- La8O4Se7S [P1, no. 1]: PBEsol E_f -2.62 eV atom⁻¹
- TiHfSr2O6 [I4/m, no. 87]: PBE E_f -3.27 eV atom⁻¹
- NbTa3TiC5 [Imm2, no. 44]: LDA (remark: doubtful: it includes the strain energy of another functional's geometry) E_f -0.79 eV atom⁻¹
- SiGe3 [Cmcm, no. 63]: rSCAN (remark: doubtful: it includes the strain energy of another functional's geometry) E_f 0.01 eV atom⁻¹